Calculated properties

At the PBEsol level, Fe (space group Im-3m) (in tension along [100], other stresses relaxed) shows a net magnetic moment M per 1-atom cell at tensile strain ε = 22.5% of 2.28 μ_B.
According to r2SCAN, a periodically ordered alloy containing 1 Mg_Al per 8 Al lattice sites in aluminum nitride (space group No. 186) (WZ structure, P3m1 Al7MgN8 cell, charge state q = 0, tension ∥ [0001], other σij = 0) has a net magnetic moment M per 16-atom cell at tensile strain ε = 0% of 1 μ_B, a net magnetic moment M per 16-atom cell at tensile strain ε = 1% of 1 μ_B, a net magnetic moment M per 16-atom cell at tensile strain ε = 2.5% of 1 μ_B, a net magnetic moment M per 16-atom cell at tensile strain ε = 5% of 1 μ_B, a net magnetic moment M per 16-atom cell at tensile strain ε = 7.5% of 1 μ_B and a net magnetic moment M per 16-atom cell at tensile strain ε = 10% of 1 μ_B.